TaNiTe2 (Pmna) by r2SCAN+D3(BJ) → mean atomic volume 22.4 Å^3/atom